Computed values

| formula | space group | method | Ir quadrupolar coupling magnitude [MHz] | frequency of the uppermost Ir NQR line [MHz] |
|---|---|---|---|---|
| ZrIrIn | Pnma | DFT (r2SCAN) | 485 | 255 |